* Al1 Mn2 Zn1 (space group Fm-3m): r2SCAN E(lowest collinear) − E(spin spiral) 0.0 meV per magnetic atom, twist rate of the spin spiral 0 ° per nm, angle away from parallel or antiparallel alignment for the spiral's nearest rotating spins 0.00 degrees, proportion of the spin-twist energy penalty cancelled by competing interactions 60 %
* Cu2 O5 W1 (space group C2/m): r2SCAN+U E(lowest collinear) − E(spin spiral) 0.0 meV per magnetic atom, twist rate of the spin spiral 0 ° per nm, angle away from parallel or antiparallel alignment for the spiral's nearest rotating spins 0.00 degrees, proportion of the spin-twist energy penalty cancelled by competing interactions 0.00 %
* Co2 Fe1 Sc3 (space group P4/mmm): r2SCAN E(lowest collinear) − E(spin spiral) 0.0 meV per magnetic atom, twist rate of the spin spiral 0 ° per nm, angle away from parallel or antiparallel alignment for the spiral's nearest rotating spins 0.00 degrees, proportion of the spin-twist energy penalty cancelled by competing interactions 0.00 %
* Mn2 Sc1 Si2 Zr1 (space group P21/c): r2SCAN E(lowest collinear) − E(spin spiral) 0.0 meV per magnetic atom, twist rate of the spin spiral 0 ° per nm, angle away from parallel or antiparallel alignment for the spiral's nearest rotating spins 0.00 degrees
* Al1 Cr1 Li2 Ni1 O5 (space group R3m): r2SCAN+U E(lowest collinear) − E(spin spiral) 0.0 meV per magnetic atom, twist rate of the spin spiral 0 ° per nm, angle away from parallel or antiparallel alignment for the spiral's nearest rotating spins 0.00 degrees
* Ba4 Mo2 O12 Tc1 (space group R-3m): r2SCAN+U E(lowest collinear) − E(spin spiral) 0.9 meV per magnetic atom, spin-spiral period 18 angstrom, angle away from parallel or antiparallel alignment for the spiral's nearest rotating spins 60 degrees, twist rate of the spin spiral 205 ° per nm
* Y5V2O12 (space group P-1): r2SCAN+U E(lowest collinear) − E(spin spiral) 0.0 meV per magnetic atom, angle away from parallel or antiparallel alignment for the spiral's nearest rotating spins 0.00 degrees, twist rate of the spin spiral 0 ° per nm
* Ba4 Ce1 Ir2 O12 (space group R-3m): r2SCAN E(lowest collinear) − E(spin spiral) 0.3 meV per magnetic atom